Calculated properties

At the r2SCAN meta-GGA level, the (V_Si + C_Si) complex in beta-trisilicon tetranitride (lowest-energy structure taken separately for each charge) (remark: the spin is unsure; the supercell may bias an open shell's anisotropy; not checked against measurements) shows a lowest eigenvalue of the elastic dipole tensor in charge state 0 (positive for lattice expansion) of -13.6 eV, a median of the three elastic dipole tensor eigenvalues for the defect with charge 0 (positive when the crystal tends to expand) of -11.0 eV and a P1 in the 0 charge state (elastic dipole principal values ordered P1 ≥ P2 ≥ P3, positive for dilatation of the crystal) of 14.3 eV.
At the DD-r2SCAN level, vanadium on the silicon site adjacent to gallium on the silicon site in 4H-carborundum (lowest-energy structure taken separately for each charge) (remark: not checked against measurements) shows an algebraically smallest eigenvalue of Pij, the elastic dipole tensor, in the -1 charge state with EF at the valence-band edge (positive if the crystal expands) of 9.9 eV, a middle principal elastic dipole moment at charge -1, Fermi level at VBM (sign convention: positive expands the crystal) of 11.6 eV and a highest elastic dipole principal value for the defect with charge -1, Fermi level at the top of the valence band (expansion positive) of 14.9 eV.
According to DD-r2SCAN, the (Lu_Hf + C_O) complex in monoclinic hafnium dioxide (space group P2_1/c) (lowest-energy structure taken separately for each charge) (remark: the supercell may bias an open shell's anisotropy; not checked against measurements) has an algebraically smallest eigenvalue of Pij, the elastic dipole tensor, in the +2 charge state with EF at the valence-band edge (positive if the crystal expands) of -4.0 eV, a middle principal elastic dipole moment at charge +2, Fermi level at VBM (sign convention: positive expands the crystal) of 7.6 eV and a highest elastic dipole principal value for the defect with charge +2, Fermi level at the top of the valence band (expansion positive) of 9.9 eV.
At the HSE06 hybrid DFT level, the (V_Ga + S_N) complex in GaN (gallium mononitride) (lowest-energy structure taken separately for each charge) (remark: not checked against measurements) shows an algebraically smallest eigenvalue of Pij, the elastic dipole tensor, in the -1 charge state with EF at the valence-band edge (positive if the crystal expands) of 7.1 eV, a middle principal elastic dipole moment at charge -1, Fermi level at VBM (sign convention: positive expands the crystal) of 11.1 eV and a highest elastic dipole principal value for the defect with charge -1, Fermi level at the top of the valence band (expansion positive) of 15.9 eV.